First-principles data

## freestanding (101)-oriented tetragonal HfO₂ (P42/nmc) thin film with a thickness of 6 cation layers, indexed on a 3.6 × 3.6 × 5.2 Å cell, bare, doped with 2 Sm for Hf and 1 O vacancy per 45 Å² cell, dopants in the outermost cation layer
one-shot HSE06 on r2SCAN+rVV10 orbitals and geometries results
remark: not checked against measurements; the doped film is only metastable
solution energy (taking up bixbyite Sm2O3 and giving off monoclinic HfO2): -1.057 eV per Sm